a-SiO2 (4.1 OH/nm²), reaction O-H* + Ru(EtCp)2 → O-Ru(EtCp)* + EtCpH (Ru(EtCp)2 = bis(ethylcyclopentadienyl)ruthenium) at a full inhibitor layer of hexamethyldisilazane (bound by SiMe3(NHSiMe3) + H* → SiC3H9* + SiC3H11N; 2.8 per nm²), less one molecule per cell,, 1.45 nm² cell, gas at 10 Pa | transition-state theory on ωB97M-V//r²SCAN+rVV10 (remark: not checked against measurements; one patch of a glass that a learned potential made; the slab has a lower form; with estimated vibrations) | log10 of net reaction events per site per second at 150 °C, disregarding competing reactions -25.0 | log10 of net reaction events per site per second at 250 °C, disregarding competing reactions -20.9 | log10 of net reaction events per site per second at 350 °C, disregarding competing reactions -18.0
amorphous Si3N4 with surface densities of 4.3 NH2 and 4.3 NH per nm², reaction [C4H10O3Si]H* + Hf(NMe2)4 → [C4H10O3Si]Hf(NMe2)3* + HNMe2 (Hf(NMe2)4 = tetrakis(dimethylamido)hafnium) at a full inhibitor layer of butyltrihydroxysilane (bound by Si(nBu)(OH)3 + NH2* → SiC4H11O3* + NH3; 3.4 per nm²), 1.16 nm² cell, gas at 10 Pa | transition-state theory on r²SCAN+rVV10 (remark: not checked against measurements; its edge-sharing tetrahedra may be unusually reactive; one patch of a glass that a learned potential made; the slab has a lower form; with estimated vibrations) | log10 of net reaction events per site per second at 150 °C, disregarding competing reactions -3.9 | log10 of net reaction events per site per second at 250 °C, disregarding competing reactions -4.5 | log10 of net reaction events per site per second at 350 °C, disregarding competing reactions -4.8
bare Ru(0001), reaction MoCl5 → MoCl5* (between the inhibitors) at a full inhibitor layer of ethanol (bound by EtOH → C2H5O* + ½ H2; 5.7 per nm²), 1.57 nm² cell, gas at 10 Pa | transition-state theory on optB88-vdW//r²SCAN+rVV10 (remark: not checked against measurements; from a constrained structure, not a true saddle; the adsorbed precursor is ionized, so this holds only at about one per cell; the inhibitors move aside, over an unknown barrier; the top may be a constrained point on the way into the layer; with estimated vibrations) | log10 of net reaction events per site per second at 250 °C, disregarding competing reactions 4.1 | log10 of net reaction events per site per second at 400 °C, disregarding competing reactions 2.0 | log10 of net reaction events per site per second at 550 °C, disregarding competing reactions -1.0
a-Al2O3 (7.2 OH/nm²), reaction O-[C3H9Si]* + MoOCl4 → O-MoOCl3* + [C3H9Si]Cl at a full inhibitor layer of (dimethylamino)trimethylsilane (bound by SiMe3(NMe2) + H* → SiC3H9* + C2H7N; 2.7 per nm²), less one molecule per cell,, 1.11 nm² cell, gas at 10 Pa | transition-state theory on r²SCAN+rVV10 (remark: not checked against measurements; one patch of a glass that a learned potential made; the slab has a lower form; with estimated vibrations) | log10 of net reaction events per site per second at 250 °C, disregarding competing reactions -3.1 | log10 of net reaction events per site per second at 400 °C, disregarding competing reactions -2.5 | log10 of net reaction events per site per second at 550 °C, disregarding competing reactions -2.2
amorphous HfO2 surface with 6.7 F atoms per nm², reaction F* + SiMe3(NMe2) → NMe2* + SiMe3F (SiMe3(NMe2) = (dimethylamino)trimethylsilane), 1.19 nm² cell, gas at 10 Pa | transition-state theory on ωB97M-V//r²SCAN+rVV10 (remark: r2SCAN+rVV10 missed its lab check on sticking probabilities; one patch of a glass that a learned potential made; the slab has a lower form) | log10 of net reaction events per site per second at 150 °C, disregarding competing reactions -6.9 | log10 of net reaction events per site per second at 250 °C, disregarding competing reactions -3.6 | log10 of net reaction events per site per second at 350 °C, disregarding competing reactions -3.3 | log10 of net reaction events per site per second at 450 °C, disregarding competing reactions -3.1
clean (110) surface of tungsten, reaction Hf(NMe2)4 → Hf(NMe2)3* + NMe2* (Hf(NMe2)4 = tetrakis(dimethylamido)hafnium) at a full inhibitor layer of diethyl sulfide (bound by Et2S → C2H5S* + C2H5*; 2.7 per nm²), 1.48 nm² cell, gas at 10 Pa | transition-state theory on rev-vdW-DF2//r²SCAN+rVV10 (remark: not checked against measurements; the inhibitors move aside, over an unknown barrier; the product can fall back, so it assumes a further step that takes 1 s; with estimated vibrations) | log10 of net reaction events per site per second at 150 °C, disregarding competing reactions -34.6 | log10 of net reaction events per site per second at 250 °C, disregarding competing reactions -31.7 | log10 of net reaction events per site per second at 350 °C, disregarding competing reactions -29.8